DFT (r2SCAN) gives the (010) surface of InGa2As2Sb (Cm) (10.5 Å film) a computed Eg of 1.05 eV.